r²SCAN gives orthorhombic Cu$_{4}$O (No. 74) a formation enthalpy of -0.27 eV/atom.

r²SCAN gives trigonal Ga$_{2}$Ge$_{7}$ (No. 164) a formation enthalpy of 0.02 eV/atom.

r²SCAN gives tetragonal Cr$_{8}$B (No. 139) a formation enthalpy of 0.21 eV/atom.

r²SCAN gives BaLa5Ir3 (Pnma) a formation enthalpy of -0.64 eV/atom.